Computed values

When O interstitial near the amorphous HfO2/amorphous InGaZnO4 interface (6.9 Å deep in amorphous InGaZnO4 measured from interface 2, 0 state with 1 In, 1 O and 1 Zn neighbours, -2 state with 1 Ga and 3 Zn neighbours) is calculated with DFT-HSE06 (remark: one site in one model; a metastable level; the glass itself may hold the carrier; includes a wider rearrangement of the stack; this method missed its lab check), the transition level above valence band of amorphous InGaZnO4 (0/-1) is 2.39 eV, the transition level below conduction band of amorphous InGaZnO4 (0/-1) is 0.23 eV, the transition level above valence band of amorphous HfO2 (0/-1) is 1.83 eV and the transition level below conduction band of amorphous HfO2 (0/-1) is 3.72 eV.